First-principles data

| Crystal | Space group | System | Theory | Remark | Result |
|---|---|---|---|---|---|
| orthorhombic SiS$_{2}$ | - | - | r2SCAN+D3(BJ) | - | conduction-band effective mass 0.87 m_e |
| Pb4MnFeSe4Te2 | P3m1 | 1 + 1 superlattice | DFT-PBEsol | - | formation energy per atom -0.3 eV per atom |
| In2AlGaO6 | R3 | 1 + 1 superlattice | DFT-PBE | - | computed energy band gap 1.9 eV |
| CdHgAs4 | P2221 | 2 + 2 superlattice | LAK | doubtful | DOS within ~0.4 eV of E$_{F}$ 0.089 states/eV per atom |
| TiRuNiAl | P4mm | - | PET-OMat-S (machine-learned potential) | - | formation energy per atom -0.7 eV per atom |
| TiCrCoNiSb2 | R3m | 2 + 2 superlattice | DFT-PBEsol | - | formation energy per atom -0.3 eV per atom |
| Bi2Te2S | - | sheet, two layers, parallel, Te over S | HSE06@PBE | - | computed min. direct gap 1.066 eV |
| BaAsP | P6/mmm | 2/2 superlattice | DFT-PBE | - | volume per atom 27 Å3/atom |